Calculated properties

r2SCAN meta-GGA gives an O atom (bonded to 1 Ga and 2 Zn at 1.79 to 1.97 Å) in a-GaZnO (Ga:Zn = 1:2) (pristine, quenched model 3) (remark: such values missed their lab check; a learned potential made the glass) a C_Q (e²qQ/h) of ¹⁷O of 3.32 MHz and an EFG tensor asymmetry of 0.57.

r2SCAN meta-GGA gives Hf on Al's site next to Y on Al's site in alpha-Al2O3 [R-3c] (charge -1, atom: Hf with 6 O at 1.96 to 2.29 Å, part of the defect) a QTAIM atomic charge of Hf in the ground state of 1.70 e.

DD-PBE0 on HSE06 geometries predicts that Ba substituting for Hf adjacent to Cu at an interstitial site in monoclinic hafnia (charge 0, spin 1/2, about C1 symmetry, nucleus: Ba with 7 O at 2.35 to 2.62 Å, part of the defect, 3.13 Å from the atom with the most spin) has an integrated spin magnetization in the atom's Voronoi volume of -0.001 electrons.

TASK on r²SCAN+rVV10 geometries predicts that I-substituted 2H-WS<sub>2</sub> (P63/mmc, 6.25% of the S sublattice, 2.3×10²¹ dopants/cm³) (neutral dopants periodically arranged in the layered bulk, cell fixed to the undoped r2SCAN+rVV10 one, spin-orbit interaction omitted) (remark: the same calculation in HSE06 missed its lab check; the sampled k-points may miss some valleys) has an optical (conductivity) effective mass of electrons of 0.601 m₀ and a bare free-carrier plasmon energy of 2.30 eV.

r2SCAN meta-GGA gives an In atom (bonded to 6 O; 2.94 Å from the defect) at an O vacancy with one H 2.7 Å away (charge -1; as H on metal; the missing O was bonded to 2 In and 1 Ga; the metals nearest to the vacant site are In at 1.5 Å, Ga at 1.7 Å, In at 2.9 Å, Zn at 3.2 Å and In at 3.3 Å) in amorphous In-Ga-Zn oxide (In:Ga:Zn = 3:1:1) (remark: not checked against measurements; a learned potential made the glass; metals trap two of the electrons, and in HSE06 such forms are almost never as stable as charge +1; includes a lasting rearrangement of the glass; without the cell's charged background, about 0.2 eV higher per unit of positive charge; with the core hole its sign may differ) a ΔE<sub>B</sub>(In 1s, initial state) with respect to the pristine-film In average of 0.69 eV and an initial-state In 1s core-level shift (CLS) from the same atom's binding energy in the pristine structure of 0.38 eV.

r2SCAN meta-GGA predicts that an O atom (neighbours Ga at 1.82 Å (which has 4 O), Ga at 1.89 Å (4 O), In at 2.12 Å (6 O); 2.58 Å from the defect) at interstitial H (charge -1; as H on metal; nearest metals Ga at 1.7 Å, Zn at 1.7 Å, Zn at 2.7 Å, Ga at 3.3 Å and Ga at 3.3 Å) in amorphous-phase InGaZnO<sub>4</sub> (remark: such values missed their lab check; a learned potential made the glass; usually not the lowest form at this charge; includes a lasting rearrangement of the glass) has a C_Q (e²qQ/h) of ¹⁷O of 5.12 MHz and an EFG tensor asymmetry of 0.75.

binary-encounter-Bethe (BEB) theory on G0W0 levels//ωB97X-D3(BJ) predicts that gaseous Cr(PF3) (name: (trifluorophosphine)chromium) (remark: not checked against measurements) has a total ionization cross section at an incident electron energy of 8 eV of 0.571 Å², a total ionization cross section at an incident electron energy of 10 eV of 1.50 Å², a total ionization cross section at an incident electron energy of 12 eV of 2.29 Å², a total ionization cross section at an incident electron energy of 15 eV of 3.32 Å², a total ionization cross section at an incident electron energy of 20 eV of 4.89 Å² and a total ionization cross section at an incident electron energy of 30 eV of 7.66 Å².

optB88-vdW//rev-vdW-DF2 predicts that an adlayer of PtCp on Pt(111) (simulation cell of 1.69 nm² in the surface plane) (remark: not checked against measurements) has an adsorbate formation energy averaged over the layer, 0.6 nm⁻², with chemical potentials set by Pt(s), CH<sub>4</sub>(g) and H<sub>2</sub>(g) of 4.99 eV, an adsorbate formation energy averaged over the layer, 1.2 nm⁻², with chemical potentials set by Pt(s), CH<sub>4</sub>(g) and H<sub>2</sub>(g) of 5.10 eV, an adsorbate formation energy averaged over the layer, 2.4 nm⁻², with chemical potentials set by Pt(s), CH<sub>4</sub>(g) and H<sub>2</sub>(g) of 5.14 eV, an adsorbate formation energy averaged over the layer, 3.5 nm⁻², with chemical potentials set by Pt(s), CH<sub>4</sub>(g) and H<sub>2</sub>(g) of 5.31 eV, an adsorbate formation energy averaged over the layer, 4.1 nm⁻², with chemical potentials set by Pt(s), CH<sub>4</sub>(g) and H<sub>2</sub>(g) of 5.42 eV and an adsorbate formation energy averaged over the layer, 4.7 nm⁻², with chemical potentials set by Pt(s), CH<sub>4</sub>(g) and H<sub>2</sub>(g) of 5.59 eV.

DD-r²SCAN + one-dimensional multiphonon theory with HSE06 coupling gives Te substituting for O in c-indium(III) oxide (total spin moment of 1 μB in the +3 charge state and 0 μB in the +2 charge state, with a metastable structure in the +2 charge state) (remark: it has rearranged away from the named sites; one charge is never the lowest (negative U); from an extrapolated curve; such values missed their lab check badly, and real capture can be far faster) an electron capture cross-section σ<sub>n</sub> at 300 K via direct multiphonon emission, defect charge q = +3 before capture of 9.4e-15 cm².

PBEsol ΔSCF on r²SCAN+rVV10 geometries gives a C atom (bonded to H, 2 C and Zr; one of 5 alike) of intact adsorbed ZrCp(NMe2)3 on pristine RuAl(110) (adsorbed at an areal density of 1.00/nm²) (remark: not checked against measurements; the hole is probably overscreened in this small cell; a charge-transfer final state, so the main line may lie higher) a core-level C 1s binding-energy shift (relative to C bonded to H, 2 C and Zr in gaseous ZrCp(NMe2)3, after adding the adsorbate-free surface's work function) of -0.12 eV.

optB88-vdW//rev-vdW-DF2 predicts that Ir(EtCp)(cod) adsorbed on Ir(111) precovered with 3.7 CO per nm² (1.61 nm² cell, cod: 1,5-cyclooctadiene) (remark: the same calculation in rev-vdW-DF2 missed its lab check on clean surfaces; it binds differently on the clean surface) has a change in E<sub>ads</sub> with respect to the pristine surface (positive = less strongly bound) of -0.21 eV.

detailed balance with unit sticking on r²SCAN+rVV10//rev-vdW-DF2 gives CF2C(OH)CHC(CF3)OH adsorbed on Al/Cu-terminated η2-CuAl(001) (axes b < c < a) (remark: the same calculation in rev-vdW-DF2 missed its lab check on binding energies) a base-10 logarithm of the desorption rate constant in s⁻¹ at 200 °C of -7.1, a base-10 logarithm of the desorption rate constant in s⁻¹ at 300 °C of -2.4 and a base-10 logarithm of the desorption rate constant in s⁻¹ at 400 °C of 0.9.

r²SCAN on HSE06 geometries gives Al substituting for Si adjacent to Cl substituting for C in 4H-silicon carbide (4H crystal, complex on hexagonal (h) carbon and cubic (k) silicon sites, Q = -1, electron spin 1/2, roughly C1 geometry) a total spin-up minus spin-down population of the Al atoms of 0.00 electrons, a total spin-up minus spin-down population of the C atoms of 0.29 electrons, a total spin-up minus spin-down population of the Cl atoms of 0.02 electrons and a total spin-up minus spin-down population of the Si atoms of 0.69 electrons.

r²SCAN+rVV10 gives the etch step (*CH2)Si(CH3)3 + H2O(g) → *CH3 + Si(CH3)3(OH)(g) (H2O breaking the last Si-C back bond) on OH-terminated SiO<sub>2</sub>(101) (α-cristobalite, single silanols, 4.9 OH nm⁻²) (periodic slab with a lateral area of 1.63 nm²) a position of the slab's highest occupied electronic level after the step and loss of any gaseous product (vacuum level set to zero) of -7.98 eV, a slab LUMO energy vs. vacuum after reaction, with any gas-phase product removed of -1.35 eV and an outward dipole difference per cell, μ<sub>final</sub> − μ<sub>initial</sub>, between the surfaces after and before the step, with any gaseous product desorbed of 0.00 e Å.

rev-vdW-DF2 gives an ordered monolayer of the sulfonic acid C8H18O3S (R-SO3H → RSO3* + H*, R = octyl, H* on a surface anion) on unpassivated (10-10) face of wurtzite ZnO (remark: not checked against measurements; a small difference, which magnifies errors) a ΔE<sub>rxn</sub> per additional molecule for a coverage change from 2.39 to 2.98 nm⁻² (exothermic if negative) of -3.8 eV and a ΔE<sub>rxn</sub> per additional molecule for a coverage change from 2.98 to 3.98 nm⁻² (exothermic if negative) of -2.4 eV.

r2SCAN meta-GGA gives the (1 1 1) surface of CoAl (cobalt aluminide) [Pm-3m, no. 221] (16.3 Å thick slab, stepped cleavage, 3.99 × 6.91 Å surface cell, Co atom 1.39 Å below the topmost atom) a q<sub>Bader</sub> of -1.68 e and a minimum Co-Al distance of 2.421 Å.

HSE06 ΔSCF on r²SCAN geometries predicts that a Zn atom (neighbours O at 1.86, 1.89 and 1.93 Å; nearest metal Ga at 2.98 Å; 3.65 Å from the defect) at interstitial H (charge +1; as a hydroxyl; nearest metals Zn at 2.2 Å, Zn at 2.4 Å, Ga at 2.4 Å, In at 2.7 Å and Zn at 2.8 Å) in amorphous 1:3:6 indium-gallium-zinc oxide (remark: not checked against measurements; a learned potential made the glass; without the cell's charged background, about 0.2 eV higher per unit of positive charge) has a core-electron binding energy shift ΔCEBE of Zn 2p from the Zn mean in the defect-free film of 0.66 eV.

r²SCAN+rVV10 on rev-vdW-DF2 geometries gives an ordered monolayer of the phosphonic acid C10H6F17O3P (R-PO(OH)2 → RPO3H* + ½ H2, R = 1H,1H,2H,2H-perfluorodecyl) on clean cobalt (0001) surface (1-molecule cell, 2.72 molecules/nm²) (remark: not checked against measurements) an average reaction energy per adsorbate (uncoated surface and gas as reference, negative = favourable) of -2.10 eV and a substrate work function before coating of 5.11 eV.

HISS predicts that vanadium (V, which isn't a vacancy) on Ti's site in tetragonal SrTiO3 [I4/mcm] (net spin 0 μB at charge +1 and 1 μB at charge 0) (remark: the carrier changes its orbital on the way; depends on the cell's size; may include a distortion of the host itself; from an extrapolated curve; such barriers missed their lab check, and real ones can be far lower) has an E<sub>b</sub>,n (classical, CC diagram, q = +1 before capture) of 0.16 eV.

optB88-vdW//rev-vdW-DF2 predicts that the reaction CH3CH2I* → C2H5* + I* on Mo(110) precovered with 1.7 C6H6 per nm² (1.75 nm² cell) (remark: the same calculation in rev-vdW-DF2 missed its lab check on clean surfaces' barriers; any barrier to entering the layer is left out; further bonds break past the saddle) has an E<sub>TS</sub> − E(gas-phase reactant) of -1.33 eV.

HSE06 hybrid DFT predicts that Cd on Ga's site next to Sn on Ga's site in wurtzite GaN [P63mc] (in its lowest form at each charge) (remark: not checked against measurements) has a lowest eigenvalue of the elastic dipole tensor in charge state 0 (positive for lattice expansion) of 17.4 eV, an intermediate principal elastic dipole component, charge 0 (sign convention: positive = expansive) of 18.5 eV and a P<sub>1</sub> in the 0 charge state (elastic dipole principal values ordered P<sub>1</sub> ≥ P<sub>2</sub> ≥ P<sub>3</sub>, positive for dilatation of the crystal) of 18.8 eV.

r²SCAN on HSE06 geometries predicts that In on Ga's site next to a vacancy of Ga in β-Ga2O3 [C2/m] (charge -2, spin 1/2, on the Ga site with 4 O at a mean 1.84 Å and the Ga site with 6 O at a mean 2.00 Å, about Cs symmetry, nucleus: O with 2 Ga at 1.97 to 1.98 Å, with the most spin) (remark: in a test radical the isotropic part was over 25% off the all-electron value) has an isotropic part of the ¹⁷O hyperfine tensor of -101 MHz and an anisotropic part b of the ¹⁷O hyperfine interaction (A∥ = a<sub>iso</sub> + 2b) of -130 MHz.

r²SCAN+rVV10 on rescaled rev-vdW-DF2 geometries gives inward migration of nitrogen at the stepped (10-15) surface of ruthenium (θ_N = 4.9 nm⁻² (5 atoms/cell), least-bound adatom, IS: lowest on-surface minimum, FS: lowest subsurface minimum at depth ≤ 2.15 Å, rest of the adlayer still adsorbed) (remark: not checked against measurements; a lower route may have been missed) an overall energy barrier without zero-point correction of 1.74 eV.

HISS gives a substitutional Au atom adjacent to the Si self-interstitial in diamond cubic silicon (total spin moment of 1 μB in the 0 charge state and 0 μB in the -1 charge state, with a metastable structure in the -1 charge state) (remark: it has rearranged away from the named sites; one charge is never the lowest (negative U); such values missed their lab check) an emission FWHM at 0 K for hole capture in charge state -1 of 0.04 eV.

PBEsol on rescaled r²SCAN geometries predicts that interstitial O in Nb4N3 [I4/mmm] (most stable site, O taken from H2O with release of H2) (remark: not checked against measurements; the lowest interstitial has a host atom off its site, which may take a high barrier to reach; in the undisturbed crystal it would dissolve less, bind to vacancies more strongly and perhaps move faster) has a solution energy E<sub>sol</sub> excluding zero-point energy of -0.04 eV and an E<sub>sol</sub> incl. r2SCAN ZPE of -0.27 eV.

a collision-limit estimate on r²SCAN-D4//PBE0-D3(BJ) with Lindemann falloff predicts that the gas-phase reaction CH2CCHNCH2 → CH2CCH + CH2N (remark: not checked against measurements) has a log10 of the upper limit to the rate constant in s⁻¹ at 300 °C in 100 Pa of N<sub>2</sub> of -4.7.

r2SCAN meta-GGA gives an O atom (bonded to 3 Ga; 2.47 Å from the defect) at an O vacancy holding two H (charge +2; as one H on metal and a hydroxyl; the missing O was bonded to 2 Ga; nearest metals Ga at 1.8 Å, Ga at 2.0 Å, Ga at 2.7 Å, In at 3.3 Å and In at 3.5 Å) in amorphous In-Ga oxide (In:Ga = 1:2) (remark: not checked against measurements; a learned potential made the glass; without the cell's charged background, about 0.2 eV higher per unit of positive charge; with the core hole its sign may differ) a ΔE<sub>B</sub>(O 1s, initial state) with respect to the pristine-film O average of 0.17 eV and an initial-state O 1s core-level shift (CLS) from the same atom's binding energy in the pristine structure of 0.36 eV.

r2SCAN meta-GGA predicts that Sn on Ta's site in amorphous Ta4N (mean over sites) (remark: not checked against measurements; a learned potential made the glass; some hops don't start from their lowest state; some hops differ from the host atom's; only 2 sites gave a value; sites were chosen for an easy hop of the host's atom) has an E<sub>b</sub>(solute–V_Ta), neighbouring pair, positive for attraction of 0.33 eV.

HSE06 hybrid DFT gives F substituting for As in ordered AlSb<sub>0.125</sub>As<sub>0.875</sub> [F-43m, no. 216] (ordered alloy, Wyckoff 24g, coordinated by 4 Al at an average 2.47 Å, chemical potentials set to the elemental phases (all Δμ = 0)) (remark: not checked against measurements) a formation energy with the Fermi level at midgap of -1.44 eV, a thermodynamically stable charge state at E<sub>F</sub> = E<sub>VBM</sub> + E<sub>g</sub>/2 of 0.00 e, a formation energy in the +2 charge state with the Fermi level at the valence band maximum of -2.66 eV and a formation energy in the 0 charge state with the Fermi level at the valence band maximum of -1.44 eV.

LAK on r²SCAN geometries gives an In atom (bonded to 5 O; 3.39 Å from the defect) at an O vacancy holding one H (charge +1; as H on metal; the missing O was bonded to 2 In and 2 Ga; nearest metals Ga at 1.6 Å, In at 2.2 Å, In at 2.3 Å, Ga at 2.6 Å and Ga at 3.6 Å) in a-InGaO (In:Ga = 1:1) (remark: such values missed their lab check, which had only other elements; a learned potential made the glass) a quadrupole coupling constant C_Q of ¹¹⁵In of 345 MHz.

rev-vdW-DF2 predicts that isolated Hf adatom on an unsupported 1T-SnS<sub>2</sub> monolayer (remark: depends on the cell's size; at one charge the adatom has sunk in, nearly as a split interstitial; a carrier spreads over the cell; the same atoms are lower as another defect; such values missed their lab check) has an ε(-1/0) − E<sub>v</sub> of 2.14 eV, an E<sub>c</sub> − ε(-1/0) of -0.66 eV and a CTL (0/-1) w.r.t. vacuum of -4.80 eV.

harmonic transition-state theory on r²SCAN+rVV10//rev-vdW-DF2 gives the step ZrBr<sub>4</sub>* + AlI<sub>2</sub>* → AlBrI<sub>2</sub>* + ZrBr<sub>3</sub>* on ZrAl<sub>3</sub>(110) (D0_23 structure, Al-terminated) (remark: the same calculation in rev-vdW-DF2 missed its lab check on barriers; further bonds break past the saddle) a log₁₀(k<sub>1</sub>/s⁻¹), forward step, per site with θ = 1 for each adsorbed reactant, T = 200 °C of 4.2, a log₁₀(k<sub>1</sub>/s⁻¹), forward step, per site with θ = 1 for each adsorbed reactant, T = 300 °C of 5.7, a log₁₀(k<sub>1</sub>/s⁻¹), forward step, per site with θ = 1 for each adsorbed reactant, T = 400 °C of 6.8 and a log10 of the reverse reaction rate per site in s⁻¹ at unit coverages and 300 °C of 9.8.